Simulation summary

Task: estimate the HSE06 (partly with r²SCAN force constants) + T-matrix and Boltzmann transport result for C at the Si position (C_Si) in zinc-blende Ge0.5Si0.5 (ordered host, defect in charge state 0) (remark: the same calculation in r2SCAN missed its lab check; the real, disordered material conducts heat much less well).
Answer: lattice thermal conductivity at 300 K (1e17 defects/cm³) 133 W/(m K), lattice thermal conductivity at 300 K (1e18 defects/cm³) 132 W/(m K), lattice thermal conductivity at 300 K (1e19 defects/cm³) 125 W/(m K), lattice thermal conductivity at 300 K (1e20 defects/cm³) 92.8 W/(m K) and lattice thermal conductivity at 300 K (1e21 defects/cm³) 47.2 W/(m K)